At the PBE+D3 level, silver(I) selenide in Pn-3m (remark: doubtful) shows a hole mass (harmonic mean over directions) of 0.767 m_e, an elastic constant C11 of 44.86 GPa, an elastic constant C12 of 45.12 GPa and an elastic constant C44 of -1.07 GPa. When Ag2Se (P212121) is measured, the hole mass is 0.54 m_e.